DFT results

orthorhombic Ta2NiSe5 in Cmcm by r2SCAN + spin-orbit coupling (remark: The undoped crystal's own electrons and holes change the coefficient by 10 μV/K or more up to 10²⁰ per cm³ at 300 K, up to 10²¹ at 600 K and up to 10²¹ at 900 K, and the second set's often at heavier doping and lower temperature too. Those values, of which some even have their sign reversed, hang on the overlap, and on giving electrons and holes the same relaxation time. r2SCAN can close a real gap. HSE06 gives these bands no gap) => intrinsic carrier density at 300 K 1.7e+20 per cm³, intrinsic carrier density at 600 K 3e+20 per cm³, intrinsic carrier density at 900 K 4.3e+20 per cm³
tetragonal ordered Mg0.5Hg0.5Te in I-42d by HSE06 + spin-orbit coupling => intrinsic carrier density at 900 K 4.6e+15 per cm³
tetragonal MgRuSn4 in I4/mcm by HSE06 + spin-orbit coupling => intrinsic carrier density at 300 K 5e+20 per cm³, intrinsic carrier density at 600 K 5.6e+20 per cm³, intrinsic carrier density at 900 K 6.4e+20 per cm³
tetragonal ordered Ga0.5Al0.5Sb in P-4m2 by r2SCAN + spin-orbit coupling (remark: The undoped crystal's own electrons and holes change the coefficient by 10 μV/K or more up to 10¹⁸ per cm³ at 600 K and up to 10¹⁹ at 900 K, and the second set's often at heavier doping and lower temperature too. Those values hang on the gap, and on giving electrons and holes the same relaxation time. r2SCAN usually makes a gap too narrow. HSE06 gives these bands a gap of 0.86 eV) => intrinsic carrier density at 300 K 1e+14 per cm³, intrinsic carrier density at 600 K 7.1e+16 per cm³, intrinsic carrier density at 900 K 9.2e+17 per cm³
rhombohedral ordered Hf0.75Zr0.25S2 in R-3m by r2SCAN + spin-orbit coupling (remark: The undoped crystal's own electrons and holes change the coefficient by 10 μV/K or more up to 10¹⁸ per cm³ at 900 K, and the second set's often at heavier doping and lower temperature too. Those values hang on the gap, and on giving electrons and holes the same relaxation time. r2SCAN usually makes a gap too narrow. HSE06 gives these bands a gap of 1.69 eV) => intrinsic carrier density at 600 K 1.7e+15 per cm³, intrinsic carrier density at 900 K 1.5e+17 per cm³
cubic TiFe in Pm-3m by r2SCAN + spin-orbit coupling (remark: The undoped crystal's own electrons and holes change the coefficient by 10 μV/K or more up to 10²¹ per cm³ at 300 K, up to 10²¹ at 600 K and up to 10²¹ at 900 K, and the second set's often at heavier doping and lower temperature too. Those values hang on the overlap, and on giving electrons and holes the same relaxation time. HSE06 gives these bands no gap) => intrinsic carrier density at 300 K 2.4e+21 per cm³, intrinsic carrier density at 600 K 2.4e+21 per cm³, intrinsic carrier density at 900 K 2.5e+21 per cm³
orthorhombic TiGeTe4 in Cmc21 by HSE06 + spin-orbit coupling => intrinsic carrier density at 300 K 1.3e+14 per cm³, intrinsic carrier density at 600 K 1.8e+17 per cm³, intrinsic carrier density at 900 K 3.1e+18 per cm³
tetragonal CsAuI3 perovskite in I4/mmm by r2SCAN + spin-orbit coupling (remark: The undoped crystal's own electrons and holes change the coefficient by 10 μV/K or more up to 10¹⁹ per cm³ at 600 K and up to 10¹⁹ at 900 K, and the second set's often at heavier doping and lower temperature too. Those values, of which some even have their sign reversed, hang on the gap, and on giving electrons and holes the same relaxation time. r2SCAN usually makes a gap too narrow. HSE06 gives these bands a gap of 0.73 eV) => intrinsic carrier density at 300 K 2.3e+15 per cm³, intrinsic carrier density at 600 K 8.2e+17 per cm³, intrinsic carrier density at 900 K 7.9e+18 per cm³
rhombohedral ordered ZnTe0.5Se0.5 in R3m by r2SCAN + spin-orbit coupling (remark: The undoped crystal's own electrons and holes change the coefficient by 10 μV/K or more up to 10¹⁸ per cm³ at 900 K, and the second set's often at heavier doping and lower temperature too. Those values hang on the gap, and on giving electrons and holes the same relaxation time. r2SCAN usually makes a gap too narrow. HSE06 gives these bands a gap of 1.26 eV) => intrinsic carrier density at 600 K 3.7e+15 per cm³, intrinsic carrier density at 900 K 1.1e+17 per cm³
tetragonal LaMgSn2 in I-42m by HSE06 + spin-orbit coupling => intrinsic carrier density at 300 K 3.6e+20 per cm³, intrinsic carrier density at 600 K 4.1e+20 per cm³, intrinsic carrier density at 900 K 4.8e+20 per cm³
CdZn4Se4S in Imm2 by r2SCAN + spin-orbit coupling => intrinsic carrier density at 900 K 7.9e+14 per cm³
monoclinic Ag2CdSnTe3S in Cm by HSE06 + spin-orbit coupling => intrinsic carrier density at 300 K 4.7e+13 per cm³, intrinsic carrier density at 600 K 4.1e+16 per cm³, intrinsic carrier density at 900 K 6.3e+17 per cm³
Sb8Se9S3 in P-1 by r2SCAN + spin-orbit coupling (remark: The undoped crystal's own electrons and holes change the coefficient by 10 μV/K or more up to 10¹⁸ per cm³ at 900 K, and the second set's often at heavier doping and lower temperature too. Those values hang on the gap, and on giving electrons and holes the same relaxation time. r2SCAN usually makes a gap too narrow. In the DFT code and without spin-orbit coupling, HSE06 gives these bands a gap of 1.48 eV) => intrinsic carrier density at 600 K 3.4e+15 per cm³, intrinsic carrier density at 900 K 2.4e+17 per cm³
rhombohedral ZnIn4P4S in R3m by HSE06 + spin-orbit coupling => intrinsic carrier density at 900 K 4e+15 per cm³
tetragonal La2Ag2O2SeS in P4mm by r2SCAN + spin-orbit coupling => intrinsic carrier density at 900 K 2.1e+15 per cm³
monoclinic Cu2MgSiSe3S in Cm by r2SCAN + spin-orbit coupling => intrinsic carrier density at 900 K 7.7e+15 per cm³
tetragonal TbRuAsO in P4/nmm by HSE06 => intrinsic carrier density at 300 K 1.7e+21 per cm³, intrinsic carrier density at 600 K 1.7e+21 per cm³, intrinsic carrier density at 900 K 1.7e+21 per cm³
monoclinic BaCuN in C2/c by HSE06 + spin-orbit coupling => intrinsic carrier density at 300 K 2.5e+14 per cm³, intrinsic carrier density at 600 K 1.8e+17 per cm³, intrinsic carrier density at 900 K 2.3e+18 per cm³
rhombohedral Bi2Te3 in R3m by r2SCAN + spin-orbit coupling (remark: The undoped crystal's own electrons and holes change the coefficient by 10 μV/K or more up to 10¹⁸ per cm³ at 300 K, up to 10²⁰ at 600 K and up to 10²⁰ at 900 K, and the second set's often at heavier doping and lower temperature too. Those values, of which some even have their sign reversed, hang on the gap, and on giving electrons and holes the same relaxation time. r2SCAN usually makes a gap too narrow. HSE06 gives these bands a gap of 0.25 eV) => intrinsic carrier density at 300 K 3.7e+17 per cm³, intrinsic carrier density at 600 K 8.6e+18 per cm³, intrinsic carrier density at 900 K 3.2e+19 per cm³
tetragonal PdS by r2SCAN + spin-orbit coupling (remark: The undoped crystal's own electrons and holes change the coefficient by 10 μV/K or more up to 10¹⁹ per cm³ at 300 K, up to 10²⁰ at 600 K and up to 10²¹ at 900 K, and the second set's often at heavier doping and lower temperature too. Those values, of which some even have their sign reversed, hang on the gap, and on giving electrons and holes the same relaxation time. r2SCAN usually makes a gap too narrow. HSE06 gives these bands a gap of 0.87 eV) => intrinsic carrier density at 300 K 1.4e+18 per cm³, intrinsic carrier density at 600 K 2.3e+19 per cm³, intrinsic carrier density at 900 K 7.4e+19 per cm³
cubic ordered In0.875Al0.125As in F-43m by HSE06 + spin-orbit coupling => intrinsic carrier density at 600 K 1.4e+16 per cm³, intrinsic carrier density at 900 K 2.2e+17 per cm³
monoclinic NaSi in C2/c by r2SCAN + spin-orbit coupling => intrinsic carrier density at 900 K 2.4e+16 per cm³
orthorhombic ordered Ba1.5Sr0.5Si in Pmc21 by r2SCAN + spin-orbit coupling (remark: The undoped crystal's own electrons and holes change the coefficient by 10 μV/K or more up to 10¹⁹ per cm³ at 600 K and up to 10²⁰ at 900 K, and the second set's often at heavier doping and lower temperature too. Those values, of which some even have their sign reversed, hang on the gap, and on giving electrons and holes the same relaxation time. r2SCAN usually makes a gap too narrow. HSE06 gives these bands a gap of 0.60 eV) => intrinsic carrier density at 300 K 5.5e+15 per cm³, intrinsic carrier density at 600 K 1.1e+18 per cm³, intrinsic carrier density at 900 K 1.1e+19 per cm³
monoclinic BaAsSe2 in C2 by r2SCAN + spin-orbit coupling => intrinsic carrier density at 900 K 2.8e+16 per cm³